crystal & system & method & remark & O 1s core ionization energy (relative to the vacuum level of the surface with no adsorbate, calibrated using one experimental peak) [eV] & O 1s core-level shift with respect to the substrate line [eV] \\
\hline
aminated monoclinic HfO2(001), with 3.8 bridging NH2 and 3.8 bridging OH per nm² & O atom (in C7H5CoO2; bonded to C, and to Hf of the surface) of reacted CoCp(CO)2 (turned into C7H7CoNO2 (with NH2 from the slab, on Hf)), coverage 0.95 per nm² & HSE06 ΔSCF on r²SCAN+rVV10 geometries & its lab check passed, but had no case like this; the surface is metastable, as it has a lower form; other products may be lower & 537.07 & 2.38 \\
silanol-terminated SiO$_{2}$ (α-cristobalite, (101) face) with 4.9 single ≡Si–OH sites per nm² & surface O atom (bonded to H and Si, and to Al of the adsorbate; donating an H bond to O; 0.1 Å below the adsorbate-free surface's top heavy atom) beside intact adsorbed AlI3, adsorbed at a surface density of 0.61 × 10¹⁴ per cm² & HSE06 ΔSCF on r²SCAN+rVV10 geometries & its lab check passed, but had no case like this & 539.87 & 1.92 \\